Computed values

Q: What does harmonic transition-state theory on optB88-vdW//rev-vdW-DF2 give for the reaction CC(O)O* → CO2* + C* on Ru(10-15) (remark: the same calculation in rev-vdW-DF2 missed its lab check on barriers)?
A: The 200 °C forward rate constant, log10(k/s⁻¹) is 2.5, the 300 °C forward rate constant, log10(k/s⁻¹) is 4.5, the 400 °C forward rate constant, log10(k/s⁻¹) is 5.9 and the lg(k<sub>rev</sub>/s⁻¹) at 300 °C, site-normalised, unit coverages is 4.7.

Task: estimate the DFT-r2SCAN result for the molecular O<sub>2</sub> interstitial defect in amorphous InGaO (In/Ga = 2/1) (adjacent to a void, where the 0 charge state is a spin-triplet O<sub>2</sub> molecule with one O coordinated to In at 2.46 Å and the other to no cation) (remark: a learned potential made the glass; not checked against measurements, and a related check on crystals missed; one site in one model).
Answer: effective correlation energy U 0.52 eV

Task: estimate the RPBE on rescaled r²SCAN geometries result for an isolated [001] nanowire with a diameter of 0.77 nm, made of WSi<sub>2</sub> (I4/mmm, #139) (modeled as a periodic W<sub>9</sub>Si<sub>18</sub> cell of 27 atoms) (remark: this method missed its lab check on elements' work functions; run without spin, though it may be magnetic).
Answer: WF 4.48 eV

Q: What does optB88-vdW//rev-vdW-DF2 give for the reaction cyclo[CH(SiH3)CHCHCHCH]* → (Cp)* + SiH3* on Co/Si-terminated CoSi(100) (remark: the same calculation in rev-vdW-DF2 missed its lab check; it probably has a faster way to split)?
A: The activation barrier relative to the adsorbed reactant is 0.73 eV and the TS energy vs. gas-phase reactant is -1.28 eV.

Task: estimate the PBE0-D3(BJ) on r²SCAN+rVV10 geometries result for the reaction Si-CH3 + H2 → Si-H + CH4 of one molecule with one Si-CH3 bond in hydrogenated amorphous silicon carbide (SiC:H) with 42% H (modelled as Si40C44H60) (at one 1.86 Å bond picked as typical, with the attacked Si bonded to 4 C, and the leaving C to 3 H and 1 Si at angles of 107°, 113° and 114° to the bond) (remark: the same calculation in r2SCAN+rVV10 missed its lab check on reaction energies; the glass is a bond-switching model).
Answer: reaction energy (relative to the gas-phase molecule and pristine glass, by-product in the gas phase, negative if exothermic) -0.22 eV

Task: estimate the CCSD(T)//ωB97X-D3(BJ) result for dissociative electron attachment to gas-phase SbS<sub>2</sub> yielding S⁻ and SbS (remark: not checked against measurements).
Answer: thermochemical threshold E<sub>th</sub>(0 K) 0.33 eV

Q: What does DFT-PBEsol give for a single Bi adatom on monolayer MoS<sub>2</sub> (no reaction with the surface) (remark: the same calculation in r2SCAN+rVV10 missed its lab check)?
A: The energy released on adsorbing a free atom from vacuum (positive if exothermic) is 0.33 eV.

Q: What does ωB97M-V/C-PCM//B3LYP-D4 give for the cleavage of the Si–Si bond in the Si cluster model Si(SiH<sub>3</sub>)F<sub>2</sub>-SiH<sub>3</sub> by HF in water (4 added explicit waters, c(etchant) = 1 mol/L, along the associative path) (remark: this method missed its lab check)?
A: The reactant-complex free energy at 25 °C, referenced to the free reactants is 30.0 kJ/mol, the free energy of TS1 (Si–F formation with H transfer) relative to the isolated reactants at 25 °C is 33.5 kJ/mol, the Gibbs energy of the addition intermediate at 25 °C measured from the isolated reactants is 29.6 kJ/mol, the ΔG(25 °C) for separated reactants → TS2 (2 H transfers accompanying Si–Si cleavage) is 73.7 kJ/mol and the ΔG<sub>PC</sub> relative to isolated reactants (T = 25 °C) is -91.3 kJ/mol.

Q: What does r²SCAN+rVV10 give for the band of the C-C stretch of CH bonded to two C (mixed with the C-C stretch of CH bonded to two C and Cu; the 2nd highest in wavenumber of 3 such; one mode per cell) at the reacting site after the step aniline → NHPh* + H* (aniline dissociates at a bond to H) on bare (111)-oriented Cu (0.9 nm² per periodic cell) (remark: the product may have lower forms)?
A: The mean length of the bonds involved in the stretch is 1.397 angstrom, the axial component of the bond's Cartesian interatomic force constant is 30.9 eV/Å² and the contribution of the assigned motion to the band is 76 %.

Q: What does r²SCAN+rVV10 give for hexafluorobutadiene adsorbed on bare NiSi(010), in the setting Pnma, whose b is the shortest axis (not dissociated, surface concentration 0.89E14 cm-2) (remark: the thin slab distorts; the surface is metastable, as it has a lower form; at best metastable, as a reacted form is lower in r2SCAN+rVV10)?
A: The net QTAIM charge of the adsorbate is -1.54 e and the Φ(with adsorbate) − Φ(without adsorbate) is 0.50 eV.

Task: estimate the DFT-HSE06 result for a C dopant on a Si site (C<sub>Si</sub>) in β-Si<sub>3</sub>N<sub>4</sub> (ground-state configuration in each charge state) (remark: not checked against measurements).
Answer: variation in defect formation energy with Fermi level at the top of the valence band, charge state -2, isotropic volume change of -1.5% -52 meV, variation in defect formation energy with Fermi level at the top of the valence band, charge state -2, isotropic volume change of +1.5% 39 meV, formation enthalpy change of the defect in charge state -2 with -2% equibiaxial strain in the (001) plane, Fermi energy at the valence-band edge -289 meV, formation enthalpy change of the defect in charge state -2 with +2% equibiaxial strain in the (001) plane, Fermi energy at the valence-band edge 167 meV, strain-induced shift in formation energy for the lowest-energy defect orientation, uniaxial stress along [100], -1% strain, q = -2, E<sub>F</sub> = E<sub>VBM</sub> -80 meV and strain-induced shift in formation energy for the lowest-energy defect orientation, uniaxial stress along [100], +1% strain, q = -2, E<sub>F</sub> = E<sub>VBM</sub> -2 meV

Task: estimate the r²SCAN+rVV10 result for an unsupported (011) nanosheet comprising 12 cationic layers of orthorhombic Pca21-Hf<sub>0.5</sub>Zr<sub>0.5</sub>O<sub>2</sub> (polar direction c, Hf/Zr/Hf/Zr plane sequence, 1×2 slab cell, O²⁻ addition (positive face) and removal (negative face), 1 of each per 75 Å² cell) (remark: not checked against measurements).
Answer: average bond length d<sub>avg</sub> of O coordinated to 2 metal atoms at the surface with negative polarization charge 2.02 angstrom, average partial charge (Bader) of O with cation coordination number 2 at the negative polar surface -1.28 e, average bond length d<sub>avg</sub> of O coordinated to 3 metal atoms at the surface with negative polarization charge 2.12 angstrom and average partial charge (Bader) of O with cation coordination number 3 at the negative polar surface -1.32 e

Task: estimate the r²SCAN ΔSCF on r²SCAN+rVV10 geometries result for an F atom (bonded to Si of the surface; accepting an H bond from F) of reacted XeF2 (split into Xe (with no bond to the surface), HF (with H from the slab, with no bond to the surface) and F (on Si)) on 4H-SiC(0001), with one H on each top Si atom (coverage 1.02 per nm²) (remark: its lab check passed, but had no case like this; other products may be lower).
Answer: F 1s BE (vs. E<sub>vac</sub> of the adsorbate-free surface, one-point calibration to experiment) 691.36 eV

Task: estimate the r²SCAN+rVV10 result for the band of the bend of OH bonded to two Hf (the lower in wavenumber of 2 such; 3 modes per cell) on hydroxylated monoclinic HfO2(-111), with 2.3 terminal OH and 2.3 bridging OH per nm² (1.3 nm² cell) (remark: not checked against measurements).
Answer: IR intensity per cell with the field normal to the surface 110 km/mol

Q: What does r²SCAN+rVV10//rev-vdW-DF2 give for RhHCl<sub>2</sub>/Rh(111) (remark: the same calculation in rev-vdW-DF2 missed its lab check; the slab's lower magnetic state isn't used)?
A: The formation energy w.r.t. Rh(s) + HCl(g) + H<sub>2</sub>(g) is -2.04 eV.

Q: What does rev-vdW-DF2 give for the surface dissociation step CHCHCH* + * → CHCHC* + H* on N/Ti-terminated TiN(100) (remark: this method missed its lab check)?
A: The activation barrier relative to the adsorbed reactant is 1.15 eV.

Task: estimate the ωB97M-V//ωB97X-D3(BJ) result for the gas-phase dissociation SnMe2I2⁺ (rearranged) → SnMeI2⁺ + CH3 (remark: not checked against measurements).
Answer: ΔE of dissociation at 0 K 1.41 eV

Task: estimate the harmonic transition-state theory on r²SCAN+rVV10//rev-vdW-DF2 result for the CH<sub>3</sub>C(CH<sub>2</sub>)NC(CH<sub>3</sub>)NC(CH<sub>2</sub>)CH<sub>3</sub>* → CH<sub>3</sub>C(CH<sub>2</sub>)NC(CH<sub>3</sub>)NCCH<sub>3</sub>* + CH<sub>2</sub>* step on the Ni-terminated (100) facet of δ-Ni<sub>2</sub>Si, indexed with b < a < c (remark: the same calculation in rev-vdW-DF2 missed its lab check on barriers).
Answer: 200 °C forward rate constant, log10(k/s⁻¹) -3.3, 300 °C forward rate constant, log10(k/s⁻¹) -0.3, 400 °C forward rate constant, log10(k/s⁻¹) 1.8 and lg(k<sub>rev</sub>/s⁻¹) at 300 °C, site-normalised, unit coverages 8.7

Q: What does LAK ΔSCF on r²SCAN geometries give for an O atom (neighbours Ga at 1.85 Å (which has 4 O), Ga at 1.88 Å (4 O), Zn at 2.05 Å (5 O); 2.61 Å from the defect) at interstitial H (charge -1; as H on metal; nearest metals Ga at 1.7 Å, Ga at 2.0 Å, Zn at 2.9 Å, Ga at 2.9 Å and Ga at 3.4 Å) in amorphous InGaZnO4 of low density (5.53 g/cm³) (remark: not checked against measurements; a learned potential made the glass; usually not the lowest form at this charge; includes a lasting rearrangement of the glass; without the cell's charged background, about 0.2 eV higher per unit of positive charge)?
A: The O 1s XPS binding energy shift vs. the mean over O atoms in the defect-free film is -0.07 eV.

Task: estimate the PBE0-D3(BJ)//ωB97X-D3(BJ) result for dissociative electron capture by Rh(OH)<sub>3</sub> in the gas phase giving Rh(OH)<sub>2</sub> + OH⁻ (remark: not checked against measurements).
Answer: thermochemical threshold E<sub>th</sub>(0 K) 1.06 eV

Task: estimate the RPBE ΔSCF on r²SCAN+rVV10 geometries result for a C atom (bonded to O and Mo, and to 3 Mo of the surface; C-O 1.25 Å, C-Mo 2.26 Å, C-surface Mo 2.07 to 2.62 Å) of intact adsorbed Mo(CO)6 on adsorbate-free Mo (110) facet (surface coverage 0.89 nm⁻²) (remark: its lab check passed, but had no case like this; partly dissociated, with a bond stretched by over 18%).
Answer: C 1s core-level binding energy relative to E<sub>F</sub> (calibrated against one experimental peak) 284.93 eV

Q: What does DFT-HSE06 give for polar orthorhombic (Pca21) ZrO2 with Sc on 6.25% of the cation sites and Ta on 6.25% of the cation sites (stress-free, one quasi-random Zr28Sc2Ta2O64 cell) (remark: not checked against measurements)?
A: The a-axis length is 5.258 angstrom, the cell length b is 5.041 angstrom and the c-axis lattice parameter is 5.071 angstrom.

Q: What does r²SCAN on r²SCAN+rVV10 geometries give for the reaction Si-O + NH3 → Si-NH2 + H-O of one molecule with one Si-O bond in porous organosilicate glass (SiCOH) with two methyl groups to three Si (modelled as Si27C18O45H54) (at one 1.64 Å bond picked for a low transition state, with the attacked Si bonded to 3 O and 1 C, and the leaving O to 2 Si at an angle of 131° to the bond) (remark: the same calculation in r2SCAN+rVV10 missed its lab check on reaction energies; the glass is a bond-switching model)?
A: The reaction energy relative to the gas-phase molecule and the pristine glass (negative = exothermic) is 0.48 eV.

Task: estimate the optB88-vdW//r²SCAN+rVV10 result for the reaction O-[C3H9Si]* + MoO2Cl2 → O-MoOCl2(O[C3H9Si])* at a full inhibitor layer of (dimethylamino)trimethylsilane (bound by SiMe3(NMe2) + H* → SiC3H9* + C2H7N; 2.5 per nm²), less one molecule per cell, on amorphous Si<sub>2</sub>N<sub>2</sub>O (1.7 NH<sub>2</sub>/nm², 3.4 OH/nm², 3.4 NH/nm²) (in-plane cell area 1.18 nm²) (remark: not checked against measurements; an unconfirmed saddle; its edge-sharing tetrahedra may be unusually reactive; one patch of a glass that a learned potential made; the slab has a lower form).
Answer: apparent barrier (transition state vs. separated reactants) 1.05 eV and transition-state energy relative to the adsorbed state 2.19 eV

Task: estimate the DD-PBE0 on HSE06 geometries result for Fe on Sn's site in rutile SnO2 (P42/mnm) (charge +1, spin 3/2, about D2h symmetry, nucleus: Sn with 6 O at 2.06 to 2.08 Å, 5.74 Å from the atom with the most spin, mean of 8 alike) (remark: the ground state is unsure).
Answer: Voronoi atomic spin population ρ 0.000 electrons

Task: estimate the ωB97M-V//ωB97X-D3(BJ) result for the gas-phase dissociative ionization e⁻ + MoOBr → MoBr + O⁺ + 2 e⁻ (remark: not checked against measurements).
Answer: thermochemical threshold E<sub>th</sub>(0 K) 19.78 eV

Task: estimate the ωB97M-V//ωB97X-D3(BJ) result for the gas-phase dissociative ionization e⁻ + SiFI3 → SiI3 + F⁺ + 2 e⁻ (remark: not checked against measurements).
Answer: thermochemical threshold E<sub>th</sub>(0 K) 23.61 eV

Task: estimate the DFT-r2SCAN result for an O atom (bonded to 1 Ga and 2 Zn; 2.87 Å from the defect) at interstitial H (charge +1; as a hydroxyl; nearest metals Ga at 2.4 Å, Zn at 2.5 Å, Zn at 2.6 Å, Ga at 2.8 Å and Zn at 3.1 Å) in amorphous gallium-zinc oxide (1:2 Ga:Zn) (remark: not checked against measurements; a learned potential made the glass; without the cell's charged background, about 0.2 eV higher per unit of positive charge; with the core hole its sign may differ).
Answer: initial-state O 1s binding energy relative to the average for oxygen in the defect-free film 0.04 eV and initial-state O 1s core-level binding energy shift relative to the same atom in the defect-free structure 0.09 eV

Task: estimate the LAK on r²SCAN geometries result for an O atom (bonded to 1 In and 3 Zn; 3.02 Å from the defect) at an O vacancy (charge 0; the missing O was bonded to 1 In, 1 Ga and 2 Zn; nearest metals Ga at 1.7 Å, In at 1.9 Å, Zn at 2.4 Å, Zn at 2.9 Å and Zn at 2.9 Å) in non-crystalline In–Ga–Zn oxide with [In]:[Ga]:[Zn] = 3:1:2 (remark: such values missed their lab check; a learned potential made the glass; includes a lasting rearrangement of the glass).
Answer: nuclear quadrupole coupling constant C_Q of ¹⁷O 4.37 MHz

Task: estimate the r²SCAN ΔSCF on HSE06 geometries result for a Si atom (bonded to 3 O at 1.61 to 1.65 Å and 1 N at 1.74 Å; 2.2 Å from the defect's centre; 1.1 Å into the amorphous SiO2 from the interface at the N face (000-1) of GaN) at interstitial H (charge +1; 2.4 Å into the amorphous SiO2 from the interface at the N face (000-1) of GaN) in a stack of GaN/SiO<sub>2</sub> heterostructure formed on the polar surfaces of GaN (remark: atoms' shifts narrowly missed their lab check; one small model of the interface; the frozen core made Si's shifts 12% too large in test molecules).
Answer: Si 2p core-level shift relative to the same atom in the defect-free structure 1.40 eV

Task: estimate the r²SCAN+rVV10 result for MoCl5 adsorbed on a full inhibitor layer of bis(dimethylamino)dimethylsilane (bound by SiMe2(NMe2)2 + H* → SiC4H12N* + C2H7N; 2.3 per nm²) on hydroxylated monoclinic ZrO2(-111), with 4.5 bridging OH per nm² (1.33 nm² cell) (remark: not checked against measurements; the reference layer relaxed to a lower form).
Answer: E<sub>ads</sub> of the molecule (negative = bound) -0.43 eV

Task: estimate the HSE06 on r²SCAN geometries result for an O atom (bonded to 2 Ga and 1 Zn; 2.76 Å from the defect) at interstitial H (charge +1; as a hydroxyl; nearest metals Ga at 2.4 Å, Zn at 2.7 Å, In at 2.7 Å, Ga at 2.8 Å and In at 3.0 Å) in amorphous In-Ga-Zn oxide (In:Ga:Zn = 1:2:1) (remark: such values missed their lab check; a learned potential made the glass).
Answer: nuclear quadrupole coupling constant C_Q of ¹⁷O 6.10 MHz